Computed values

Calculations on an As-on-Ga antisite next to a Ga vacancy (As_Ga–V_Ga) in zinc blende GaAs (F-43m, cubic) (q = 0, S = 1/2, approximately C1 symmetry) with PBEsol on HSE06 geometries (remark: probably depends on the cell's size) yield a net spin on all the As atoms of 0.83 electrons and a net spin on all the Ga atoms of 0.17 electrons. With HISS, we obtain for O-deficient site (V_O) with added H close to the a-HfO2/a-Al2O3 interface (1.9 Å deep in a-Al2O3, measured from interface 1) (remark: one site in one model; shallow levels aren't counted; the passivant doesn't stay bonded at the defect) a stable charge with the Fermi level at the VBM of amorphous HfO2 of 3 e and a stable charge with the Fermi level at the CBM of amorphous HfO2 of 1 e. Calculations on Be incorporated on the Si sublattice (Be_Si) in low quartz (SiO2) with DD-RSH-CAM (remark: this charge state isn't settled) yield a displacement of the Be atom from the lattice site (charge +2) of 0.95 Å. Calculations on the reaction cyclo[CH2CHCHCHCHCH]* → C6H6* + H* on Rh(100) with r²SCAN+rVV10//rev-vdW-DF2 (remark: the same calculation in rev-vdW-DF2 missed its lab check; the saddle is mainly another motion than the bond's breaking) yield an activation barrier from the adsorbed reactant of 0.18 eV. Calculations on the reaction [Pb(C2H4NO2)(H2O)3]⁺ + C2H4NO2⁻ ⇌ [Pb(C2H4NO2)2] + 3 H2O in aqueous solution (ligand, in any protonation state: glycinate) with ωB97M-V/C-PCM//B3LYP-D4 with no outer waters (remark: the same calculation in ωB97M-V/SMD missed its lab check) yield a log10 of the binding constant at 25 °C of 12.8. Calculations on the reaction Ta-O + HBr → Ta-Br + H-O of one molecule with one Ta-O bond in Ta2O5 glass (single typical site: bond length 1.93 Å, Ta under attack with 5 O neighbors, departing O with 2 Ta neighbors and a bond angle of 135°) with r²SCAN+rVV10 (remark: this method missed its lab check on reaction energies; a learned potential made the glass; other bonds change too; the search is unsure in glasses with a metal; the molecule falls apart with next to no barrier; the attacked bond doesn't fully break; includes a lasting rearrangement of the glass) yield a free energy of reaction (each gas at 1 bar, 25 °C) of 2.18 eV, a free energy of reaction (each gas at 1 bar, 400 °C) of 2.78 eV and a free energy of reaction (each gas at 1 bar, 900 °C) of 3.55 eV. Calculations on the band of the C-H stretch of CH3 bonded to Al and Mo (the lower in wavenumber of 2 such; one mode per cell) at the reacting site after the step AlMe3 → AlMe2* + Me* on clean Mo(110) (supercell cross-section 1.1 nm²) with r²SCAN+rVV10 (remark: such values missed their lab check in r2SCAN+rVV10; the product may have lower forms) yield a harmonic wavenumber of 2717 cm-1, an anharmonic wavenumber (Morse estimate) of 2586 cm-1 and a harmonic wavenumber with D in place of H of 1981 cm-1. With r²SCAN on r²SCAN+rVV10 geometries, we obtain for a C atom (in CH3; bonded to 3 H, and to 3 W of the surface) of the adsorbed product of the step GaMe3 → GaMe2* + Me* on bare W(110) (coverage 0.88 per nm²) (remark: the product may have lower forms) a Bader charge of C (ground state) of -0.66 e, a Bader charge of C (with the core hole, counting its charge) of -1.30 e and an adsorbate's gain of Bader electrons with the core hole (which overstates the charge transfer) of 0.65. With PBEsol + non-self-consistent spin-orbit coupling on rescaled r²SCAN geometries, we obtain for an unsupported (010) film with a thickness of 2.43 nm, made of HfSi2 (Cmcm, orthorhombic) (16-atomic-layer slab, both surfaces Si-terminated, unrelaxed spacing of 2.10 Å to the subsurface Hf layer, T = 300 K, transport along [100]) (remark: not checked against measurements) a ballistic conductance per width (Fermi level shifted by -0.2 eV) of 13.9 G₀/nm, a ballistic conductance per width (Fermi level shifted by -0.1 eV) of 13.1 G₀/nm, a ballistic conductance per width (Fermi level shifted by +0.1 eV) of 11.3 G₀/nm and a ballistic conductance per width (Fermi level shifted by +0.2 eV) of 12.2 G₀/nm. With DD-r²SCAN, we obtain for Sc incorporated on the Ce sublattice (Sc_Ce) in cubic CeO2 (spin-polarized, total moment 2 μB at charge state +1 and 1 μB at charge state 0) (remark: the same atoms are lower as another defect; the carrier changes its orbital on the way; from an extrapolated curve; such barriers missed their lab check, and real ones can be far lower) a classical capture barrier from the configuration-coordinate curves (electron capture at charge +1) of 0.41 eV, a Marcus capture barrier (electron capture at charge +1) of 0.59 eV, a classical capture barrier from the configuration-coordinate curves (hole capture at charge 0) of 0.00 eV and a Marcus capture barrier (hole capture at charge 0) of 0.02 eV. With r²SCAN, we obtain for an O atom (bonded to 3 In; 3.42 Å from the defect) at interstitial H (charge -1; as a hydroxyl; nearest metals Zn at 2.5 Å, Zn at 2.6 Å, In at 2.7 Å, In at 2.7 Å and In at 2.8 Å) in In-Zn-O in the amorphous phase (In:Zn at. ratio 5:1) (remark: not checked against measurements; a learned potential made the glass; it may ionize in a larger cell; metals trap two of the electrons, and in HSE06 such forms are almost never as stable as charge +1; without the cell's charged background, about 0.2 eV higher per unit of positive charge; with the core hole its sign may differ) an initial-state O 1s binding-energy shift (relative to its element's mean in the defect-free film) of -0.46 eV and an initial-state O 1s binding-energy shift (relative to the same atom without the defect) of 0.03 eV. With RPBE ΔSCF on r²SCAN+rVV10 geometries, we obtain for an O atom (bonded to C and Ru, and to Ru of the surface; O-C 1.29 Å, O-Ru 2.12 Å, O-surface Ru 2.30 Å; one of 2 alike) of intact adsorbed Ru(acac)3 on bare Ru(0001) (coverage 0.63 per nm²) (remark: not checked against measurements; partly dissociated, with a bond stretched by over 18%) a core-level O 1s binding-energy shift (relative to O bonded to 2 H in gaseous H2O, after adding the adsorbate-free surface's work function) of -3.13 eV. With r²SCAN, we obtain for an extra Ar atom in amorphous MoN (in one cell, at the most stable site, with nearby atoms N 2.45, N 2.64, Mo 2.68, N 2.71, Mo 2.72, N 2.79, Mo 3.03, Mo 3.08, Mo 3.14, Mo 3.35, Mo 3.37, Mo 3.42 Å away) (remark: a most stable site has a host atom moved to another place, and a lower one may have been missed; a learned potential made the glass) a vibrational frequency of Ar in the fixed host (lowest of three modes) of 184 cm⁻¹, a vibrational frequency of Ar in the fixed host (middle of three modes) of 228 cm⁻¹ and a vibrational frequency of Ar in the fixed host (highest of three modes) of 288 cm⁻¹. With binary-encounter-Bethe (BEB) theory on G0W0 levels//ωB97X-D3(BJ), we obtain for gaseous Sn(OH) (name: hydroxotin) (remark: not checked against measurements) an electron-impact ionization rate coefficient (Maxwellian electrons, kT = 2 eV) of 9.6e-16 m³/s, an electron-impact ionization rate coefficient (Maxwellian electrons, kT = 3 eV) of 4.4e-15 m³/s, an electron-impact ionization rate coefficient (Maxwellian electrons, kT = 5 eV) of 1.8e-14 m³/s and an electron-impact ionization rate coefficient (Maxwellian electrons, kT = 10 eV) of 6.5e-14 m³/s. With PBEsol on rescaled r²SCAN geometries, we obtain for one fluorine atom introduced into the amorphous TaC structure (before zero-point correction, for one supercell, atom in its lowest-energy position 2.20 Å, 2.20 Å and 2.21 Å from three nearby Ta atoms) (remark: not checked against measurements; a site's energy may be too low, if the glass itself settled; a most stable site has a host atom moved to another place, and a lower one may have been missed; a learned potential made the glass) a solution energy at the most stable site (per atom, from F2 gas) of -3.75 eV. With r²SCAN+rVV10, we obtain for a lone Cr adatom on F/Si(111) with every first-layer Si atom bearing one F (remark: this method missed its lab check on metal adatoms; an idealized termination) an adsorption energy from the free atom (negative if bound) of -1.285 eV. With CCSD(T)//ωB97X-D3(BJ), we obtain for the gas-phase protolysis NiCl2 + PH3 → Ni(PH2)Cl + HCl (remark: the same calculation in ωB97M-V missed its lab check on transition metals' reaction enthalpies; a large T1 diagnostic) a reaction enthalpy at 298 K of 98.3 kJ/mol. With r²SCAN on r²SCAN+rVV10 geometries, we obtain for a surface Si atom (bonded to 3 N, and to O of the adsorbate; 0.2 Å below the adsorbate-free surface's top heavy atom; one of 2 alike) beside intact adsorbed dicobalt hexacarbonyl tert-butylacetylene on pristine β-Si3N4(0001) (adsorbed at a surface density of 0.67 × 10¹⁴ per cm²) (remark: the surface is metastable, as it has a lower form; partly dissociated, with a bond stretched by over 18%; at best metastable, as a reacted form is lower; a bond of the surface opens) a Bader charge of Si (ground state) of 3.09 e, a Bader charge of Si (with the core hole, counting its charge) of 3.09 e and a range of the initial-state Si 2p3/2 shifts over the like atoms (highest less lowest) of 0.13 eV. Calculations on interstitial O near the interface of amorphous Al2O3 on amorphous In3GaZn2O8 (7.3 Å into the amorphous In3GaZn2O8 from interface 2, bonded to 1 In + 1 O + 1 Zn at charge +2, bonded to 2 In + 2 Zn at charge -2) with r²SCAN (remark: one site in one model; a metastable level in HSE06; the glass itself may hold the carrier; the same calculation in HSE06 missed its lab check) yield a transition level above valence band of amorphous In3GaZn2O8 (+1/0) of 0.29 eV, a transition level above valence band of amorphous In3GaZn2O8 (0/-1) of 0.82 eV and a transition level above valence band of amorphous In3GaZn2O8 (-1/-2) of 0.68 eV. Calculations on Si–Si bond cleavage by aqueous NH2O⁻ at the (111)-like SiH-Si corner site of the H-terminated Si10 cage cluster (with 3 extra explicit water molecules and 1 M etchant, via an associative route) with r²SCAN-D4/SMD//B3LYP-D4 (remark: this method missed its lab check) yield a Gibbs energy barrier at 25 °C (largest rise from the reactants or any minimum reached first) of 70.0 kJ/mol and a log10 of the Eyring rate per bond in s⁻¹ (25 °C, 1 mol/L of etchant) of 0.5. Calculations on Pt incorporated on the Zr sublattice (Pt_Zr) in monoclinic ZrO2 (charge -1, spin 1/2, about C1 symmetry, nucleus: O with 1 Pt at 1.99 Å and 2 Zr at 2.06 to 2.09 Å, 1.99 Å from the atom with the most spin) with r²SCAN on HSE06 geometries (remark: this charge is never the stable one) yield a quadrupole coupling eQVzz/h of ¹⁷O of -5.92 MHz and a net spin on the atom (in its Voronoi cell) of 0.011 electrons. With r²SCAN+rVV10 with HSE06 band edges, we obtain for Pd incorporated on the Bi sublattice (Pd_Bi) in rhombohedral Bi2Te3 (remark: a further charge may be stable; this method missed its lab check) a highest stable charge of 1 e. Calculations on the etch step (*Ge)2(*GeH)Ge(NH2) + HF(g) → (*Ge)2GeF(NH2) + *GeH2 (HF breaking the Ge-Ge dimer bond) on Ge(100)-(2×1), with one H on each dimer atom (1.28 nm² cell) with transition-state theory on rev-vdW-DF2//r²SCAN+rVV10 (remark: r2SCAN+rVV10 missed its lab check on barriers; a higher saddle may lie on the way) yield a log10 of the rate of crossing the barrier in s⁻¹ (from the gas at 1 Torr, per free site, 250 °C) of -3.1, a log10 of the rate of crossing the barrier in s⁻¹ (from the gas at 1 Torr, per free site, 600 °C) of -0.4, a log10 of the rate constant of crossing the barrier in s⁻¹ (from the adsorbed state, 25 °C) of -9.6, a log10 of the rate constant of crossing the barrier in s⁻¹ (from the adsorbed state, 250 °C) of 0.3 and a log10 of the rate constant of crossing the barrier in s⁻¹ (from the adsorbed state, 600 °C) of 5.6. With PBEsol on r²SCAN geometries, we obtain for Rh diffusing by the vacancy mechanism in TiSi2 (Cmcm, orthorhombic) (substituting for Si, with an Si vacancy partner, cell setting a < c < b) (remark: the same calculation in r2SCAN missed its lab check) an activation energy of diffusion at a fixed vacancy concentration of 1.34 eV. With ωB97M-V//r²SCAN+rVV10, we obtain for octafluorocyclobutane adsorbed on amorphous HfO2 with 6.7 F per nm² (intact molecule, surface coverage 0.84 nm^-2) (remark: not checked against measurements; one small patch, and a learned potential made the glass; the surface is metastable, as it has a lower form) an adsorption energy (negative if bound) of -0.72 eV. With r²SCAN, we obtain for a Ga atom (bonded to 4 O at 1.82 to 1.88 Å) (the higher in coupling of 2 such) in Ga-Zn-O in the amorphous phase (Ga:Zn at. ratio 1:1) (defect-free quenched configuration #3) (remark: such values missed their lab check; a learned potential made the glass) a quadrupole coupling C_Q of ⁷¹Ga of 13.7 MHz and a field-gradient asymmetry η of 0.38. Calculations on cleavage through a sheet of Cr on Co sites in the (0001) plane of Co (P63/mmc) (4.78 Cr per nm² or 1 per 4 primitive cells of the plane, neutral cell, cut between atomic planes 1.98 Å apart) with r²SCAN+rVV10 on rescaled PBEsol geometries (remark: not checked against measurements) yield a relaxed work of separation (both faces together) of 4.99 J/m². Calculations on the Al(N(CH3)2)2(CH3) adsorbate on the Al-terminated Al3Ti(110) surface with detailed balance with unit sticking on rev-vdW-DF2 (remark: this method missed its lab check on binding energies) yield a log10 of the desorption rate constant in s⁻¹ (300 °C) of -2.0 and a log10 of the desorption rate constant in s⁻¹ (400 °C) of 1.2. With optB88-vdW//rev-vdW-DF2, we obtain for SiH2CH3 adsorbate on the Si-terminated (011) surface of IrSi (axis setting b < a < c) precovered with 19.1 Ir atoms per nm² (cell cross-section 1.57 nm^2) (remark: the same calculation in rev-vdW-DF2 missed its lab check on clean surfaces; an adsorbed state may be short-lived) a formation energy (against CH4(g), SiH4(g) and H2(g)) of -1.37 eV and a change in adsorption energy from the clean surface (positive if weaker) of -0.17 eV. Calculations on Ru(chd)(CO)3 adsorbed on Ru/Si-terminated CsCl-type RuSi(110) (chd: 1,3-cyclohexadiene) with detailed balance with unit sticking on r²SCAN+rVV10//rev-vdW-DF2 (remark: the same calculation in rev-vdW-DF2 missed its lab check on binding energies) yield a log10 of the desorption rate constant in s⁻¹ (200 °C) of -1.6, a log10 of the desorption rate constant in s⁻¹ (300 °C) of 2.0 and a log10 of the desorption rate constant in s⁻¹ (400 °C) of 4.5. Calculations on the reaction Ta(NtBu)(NEt2)3 → Ta(NtBu)(NEt2)2* + NEt2* (dissociative adsorption) on bare α-Al2O3(0001) (1.37 nm² cell) with r²SCAN+rVV10 yield a zero-point correction to the activation barrier (from the adsorbed state) of -0.02 eV, a zero-point correction to the transition-state energy (relative to the separated reactants) of -0.01 eV, a zero-point correction to the adsorption energy before reaction of 0.01 eV and a zero-point correction to the reaction energy (from the separated reactants to the product) of -0.02 eV. With HSE06 on r²SCAN geometries, we obtain for an O atom (bonded to 2 In and 1 Zn; 3.67 Å from the defect) at interstitial H (charge -1; as H on metal; nearest metals Zn at 1.7 Å, In at 1.9 Å, Zn at 2.9 Å, Zn at 3.4 Å and Ga at 3.5 Å) in amorphous InGaZnO_x (In/Ga/Zn molar ratio 2/1/3) (remark: such values missed their lab check; a learned potential made the glass; usually not the lowest form at this charge; includes a lasting rearrangement of the glass) a quadrupole coupling C_Q of ¹⁷O of -5.25 MHz.